At the PBE level, Sr₂IrSi₅ in Amm2, orthorhombic shows a formation energy of -0.51 eV per atom.

According to r2SCAN, Na4Ag2S3 in C2 has a density of 3.23 g/cm³ and a cohesive energy of 3.03 eV/atom.